Within HSE06 hybrid DFT, CdHfMg5O8 in Immm, orthorhombic (remark: doubtful: it includes the strain energy of another functional's geometry) is found to have an enthalpy of mixing ΔH_mix from the Fm-3m end members Mg6HfO8 and Cd6HfO8 of 32.31 meV per atom.